DFT results

According to r²SCAN-D4//ωB97X-D3(BJ), the gas-phase ion-pair formation e⁻ + InMe(NEtMe) → In(NEtMe)⁺ + CH3⁻ + e⁻ (remark: not checked against measurements) has a thermodynamic energy threshold E_thr at 0 K of 7.59 eV.
At the B2GP-PLYP-D3(BJ)//ωB97X-D3(BJ) level, the InCl2(NH3) + Cl⁺ + 2e⁻ channel in the electron ionization of gas-phase InCl3(NH3) (remark: not checked against measurements) shows a thermodynamic energy threshold E_thr at 0 K of 16.86 eV.
At the ωB97M-V//ωB97X-D3(BJ) level, the gas-phase ion-pair formation e⁻ + CoCl2(PMe3) → CoCl(PMe3)⁺ + Cl⁻ + e⁻ (remark: not checked against measurements) shows a thermodynamic energy threshold E_thr at 0 K of 7.06 eV.
According to ωB97M-V//ωB97X-D3(BJ), the gas-phase dissociative electron attachment e⁻ + SiF(OMe)3 → SiF(OMe)2 + OCH3⁻ (remark: not checked against measurements) has a thermodynamic energy threshold E_thr at 0 K of 3.89 eV.
At the ωB97M-V//ωB97X-D3(BJ) level, the gas-phase dissociative ionization e⁻ + FeCpH(CO)2 → FeH(CO)2 + Cp⁺ + 2 e⁻ (remark: not checked against measurements; the double hybrid and the other functionals disagree; a ground state's spin is unsure) shows a thermodynamic energy threshold E_thr at 0 K of 12.27 eV.
According to B2GP-PLYP-D3(BJ)//ωB97X-D3(BJ), the gas-phase dissociative electron attachment e⁻ + Ru(O)H → RuH + O⁻ (remark: not checked against measurements) has a thermodynamic energy threshold E_thr at 0 K of 3.73 eV.
According to CCSD(T)//ωB97X-D3(BJ), the RuOF⁺ + O + 2e⁻ channel in electron ionization of gaseous RuO2F (remark: not checked against measurements; some of this molecule's thresholds have a large triples correction) has a thermodynamic energy threshold E_thr at 0 K of 13.95 eV.
At the r²SCAN-D4//ωB97X-D3(BJ) level, the gas-phase dissociative ionization e⁻ + Sb(iPr)Cl2 → Sb(iPr)Cl⁺ + Cl + 2 e⁻ (remark: not checked against measurements) shows a thermodynamic energy threshold E_thr at 0 K of 11.18 eV.